We ran r2SCAN+rVV10 on SiH2 on clean TiN(100) (coverage 0.86 per nm², intact) and found that its shortest adsorbate–surface H–Ti distance is 2.05 Å, its shortest adsorbate–surface Si–N distance is 1.81 Å and its maximum change in Si–H bond length upon adsorption is 0.067 Å.